DFT-LDA run on monoclinic InGaAl2N4(010) surface (C2/m, no. 12), 4.5-Å-thick slab (remark: doubtful: it includes the strain energy of another functional's geometry) finished: surface energy γ = 2.61 J m⁻²
HSE06 hybrid DFT run on triclinic In7P2As2Sb3 (P1, no. 1) finished: theoretical widest DOS gap near the Fermi level E_F = 0.308 eV, theoretical energy of the lowest unoccupied state relative to the highest occupied state = 0.308 eV
r2SCAN+SOC run on NbVC (P3m1), neutral C vacancy (next to 6 V), 36-atom cell, from the pure elements finished: formation energy E_f = 3.25 eV
r2SCAN+D3(BJ) run on Ti8AlC4 (C2/m), neutral Al-on-C antisite, 26-atom cell, from the pure elements (remark: doubtful: it includes the strain energy of another functional's geometry) finished: formation energy E_f = 5.46 eV
DFT-LDA run on orthorhombic FeCuIr4Al8 (Pmmm, no. 47) (remark: doubtful: it includes the strain energy of another functional's geometry) finished: formation enthalpy = -0.64 eV per atom
r2SCAN meta-GGA run on rhombohedral Ba2CaAu (R3m, no. 160), neutral barium vacancy (12-fold site), 28-atom supercell finished: mean outward displacement of first-shell atoms from the defect site = 0.004 Å, maximum change in position of a host atom = 0.054 Å
BEEF-vdW run on Ca2RuZn3 (R-3m) finished: electronic density of states near the Fermi level (within about 0.4 eV) = 0.543 states/eV per atom
HSE12s run on Y2Co3Ge (P63/mmc), (10-10) surface, 4.5 Å film finished: theoretical band gap = 0.00 eV